At the DFT (r2SCAN) level, Cr2TeSe2 (space group Immm) shows a selenium 4p occupation number per atom of 4.6 and a normalized first moment of the occupied Se 4p projected density of states about EF of -3.38 eV.
According to r2SCAN+rVV10, Sr2ZnSbAs (space group No. 36) has a hole effective mass along [100] of 0.11 m₀, a mh* (∥ b) of 0.57 m₀ and a hole effective mass along [001] of 0.64 m₀.
According to hybrid DFT (HSE06), Cs2AgHoCl6 (space group No. 225) (remark: 4f levels left out) has a computed direct band gap of 5.86 eV.
According to DFT (r2SCAN), Sc2AgIn3 (space group No. 25) has an absorptive part ε2 of the interband dielectric function averaged from 800 to 2500 nm of 31.
At the DFT (r2SCAN) level, ZrIrZn2 (space group No. 59) shows a Drude plasma frequency of 4.29 eV, an rms band velocity at the Fermi level of 5.54 ×10⁵ m/s, a λ × ρ0 of 15.3 ×10⁻¹⁶ Ω m², an ωp,min of 3.90 eV, a largest intraband plasma frequency of 4.70 eV and a resistivity × MFP along the best axis of 14.8 ×10⁻¹⁶ Ω m².
At the DFT (r2SCAN) level, Nb4Pd (space group No. 69) shows an E_f of -0.13 eV atom⁻¹.
According to DFT (r2SCAN), Ba2In4Sn3Ge (space group P-4m2) has a N(EF) including spin-orbit coupling of 0.32 per eV per atom.
At the r2SCAN+rVV10 level, Sr4Pt (space group No. 64) shows a bulk resistivity times mean free path along the axis where the product is largest of 54.5 ×10⁻¹⁶ Ω m².
At the DFT (r2SCAN) level, CuTi4Se8 (space group No. 216) shows a Fermi-level DOS projected onto Cu 3d orbitals (per eV per Cu atom) of 0.076, a Fermi-level DOS projected onto Ti 3d orbitals (per eV per Ti atom) of 1.35 and a Fermi-level DOS projected onto Se 4p orbitals (per eV per Se atom) of 0.11.
At the DFT (r2SCAN) level, MgSn (space group No. 12) shows a real dielectric function ε1(633 nm) of -3.0 and an ε″(633 nm) of 26.
At the DFT (r2SCAN) level, RuSi64 (space group No. 215) shows a ruthenium 4d occupation number per atom of 7.6, an occupied Ru 4d band center relative to the valence band maximum of -2.67 eV, a silicon 3p occupation number per atom of 2.8 and an occupied Si 3p band center relative to the valence band maximum of -3.88 eV.
According to hybrid DFT (HSE06), SrBe2MnF8 (space group No. 12) has a magnitude of the largest Mn magnetic moment within atomic spheres of 4.22 μ_B.